Calculations on the etch step (*O)SiF3 + Cl2(g) → *OCl + SiClF3(g) (Cl2 breaking the last Si-O back bond; once the site has reacted with 1 HF) on α-quartz SiO2(0001) surface with a coverage of 9.7 F per nm² (1.44 nm² slab cell) with transition-state theory on ωB97M-V//r2SCAN+rVV10 with a CCSD(T) cluster correction (remark: r2SCAN+rVV10 missed its lab check on barriers; a lower path may exist) yield a log10(rate/s⁻¹) per free site, from the gas at 1 Torr and 25 °C of -50.2, a log10(rate/s⁻¹) per free site, from the gas at 1 Torr and 250 °C of -27.8, a log10(rate/s⁻¹) per free site, from the gas at 1 Torr and 600 °C of -15.7, a log10(k/s⁻¹) from the adsorbed state at 25 °C of -43.9 and a log10(k/s⁻¹) from the adsorbed state at 250 °C of -20.3.